Simulation summary

We ran r²SCAN-D4//ωB97X-D3(BJ) on the product adduct Zr(N(CH<sub>3</sub>)<sub>2</sub>)3(NH<sub>2</sub>NH)···HN(CH<sub>3</sub>)<sub>2</sub> of the gas-phase protolysis of Zr(N(CH<sub>3</sub>)<sub>2</sub>)4 by N<sub>2</sub>H<sub>4</sub> (singlet) (remark: not checked against measurements) and found that its enthalpy at 298 K relative to the separated reactants is -81.3 kJ/mol.